Computed values

CsNaSeF6 (space group P312) (+2% biaxial strain in the (0001) plane) was studied in DFT-LDA, where its energy difference ΔE with respect to the unstrained lattice equals 1.834 meV atom⁻¹ and its mean in-plane stress (negative in compression) equals 0.759 GPa.